{"compound": "I2RbTl", "space_group": "R3m", "method": "HSE06", "calculated band gap [eV]": 3.7}
{"compound": "AsHf2P(11-20) surface", "space_group": "P63/mmc", "system": "9.2 Å thick film", "method": "r²SCAN", "density of states within about 0.2 eV of the Fermi level [states/eV per atom]": 0.420}
{"compound": "AsCsZn", "space_group": "C2/m", "system": "tin replacing arsenic (Sn_As), 1-in-12 replacement", "method": "HSE06", "calculated gap between filled and empty levels [eV]": 0.000}
{"compound": "AuCu3Sn4(10-10) surface", "space_group": "P-3m1", "system": "10.8 Å thick film", "method": "r²SCAN", "surface energy [J/m2]": 0.8}
{"compound": "C2MnO6", "space_group": "R-3", "system": "two-dimensional crystal, 1 monolayer", "method": "HISS", "electron affinity [eV]": 5.9}
{"compound": "As4Ga2In3Sb(010) surface", "space_group": "Cm", "system": "8.5 Å thick film", "method": "HSE06", "ionization potential [eV]": 5.3}
{"compound": "Ga8S3Se5", "space_group": "P3m1", "system": "neutral selenium vacancy (V_Se) (site 2 of 5), simulation box of 48 atoms", "method": "rVV10", "calculated widest gap near the Fermi level [eV]": 0.425, "calculated gap between filled and empty levels [eV]": 0.425}
{"compound": "Li2MnTeO6", "space_group": "C2", "system": "(100) surface, 9.5 Å film", "method": "PBEsol", "electron affinity [eV]": 5.9}
{"compound": "Al4Pt2TiW", "space_group": "Pmm2", "system": "zinc replacing aluminum (Zn_Al) (site 2 of 4), 1-in-16 replacement", "method": "HSE06", "density of states within about 0.4 eV of the Fermi level [states/eV per atom]": 0.375}
{"compound": "AsPSb2Zn2", "space_group": "Cc", "method": "r²SCAN", "formation energy [eV/atom]": 0.0}
{"compound": "spinel mercury chromium selenide", "method": "r²SCAN", "lattice constant a [Å]": 10.83, "measured": "a = 10.743 Å (spinel)"}
{"compound": "AuPt2(0001) surface", "space_group": "P-3m1", "system": "7.0 Å thick film", "method": "WC", "remark": "doubtful", "density of states within about 0.2 eV of the Fermi level [states/eV per atom]": 1.428}